First-principles data

rev-vdW-DF2 predicts that the reaction AlCpI* → Al(Cp)* + I* on Al/Cu-terminated θ-CuAl2(101) has a breaking Al-I bond distance at the TS of 2.96 Å, a ν_imag of the transition state (magnitude, slab frozen) of 49 1/cm, a Bader charge on the adsorbate in the transition state (net) of 0.06 e and a ΔZPE‡ (forward) of 0.01 eV.